According to r²SCAN, a carbon dopant on an oxygen site next to a magnesium dopant on a hafnium site (CO–MgHf) in monoclinic hafnium oxide (charge -2, on the O site with 3 Hf at 2.04 to 2.14 Å) (remark: such values missed their lab check) has an initial-state ΔE$_B$(O 1s), defective minus perfect crystal, for a single atom 3.3 Å from the defect centre (lower signed value of 2 site types there) of -0.49 eV, an initial-state O 1s core-level binding energy shift relative to the pristine crystal for an atom 3.3 Å from the defect center (higher value of 2 inequivalent site types at that distance) of -0.38 eV, an initial-state O 1s core-level shift ΔE$_B$ with respect to the perfect crystal for the atom at 3.5 Å from the defect centre of -0.39 eV and an initial-state O 1s core-level binding-energy shift relative to the perfect crystal, averaged over 2 atoms 3.8 Å from the defect center of -0.77 eV.
According to r²SCAN, a chlorine dopant on an oxygen site next to a gallium dopant on a zirconium site (ClO–GaZr) in monoclinic zirconia (charge -2, on the O site with 3 Zr at 2.05 to 2.16 Å) (remark: such values missed their lab check) has an initial-state O 1s core-level binding energy shift relative to the pristine crystal for an atom 3.4 Å from the defect center (higher value of 2 inequivalent site types at that distance) of -0.12 eV, an initial-state ΔE$_B$(O 1s), defective minus perfect crystal, for a single atom 3.5 Å from the defect centre (lower signed value of 2 site types there) of -0.80 eV, an initial-state O 1s core-level binding energy shift relative to the pristine crystal for an atom 3.5 Å from the defect center (higher value of 2 inequivalent site types at that distance) of 0.08 eV, an initial-state O 1s core-level shift ΔE$_B$ with respect to the perfect crystal for the atom at 3.8 Å from the defect centre of -0.27 eV and an initial-state O 1s core-level shift ΔE$_B$ with respect to the perfect crystal for the atom at 3.9 Å from the defect centre of -0.52 eV.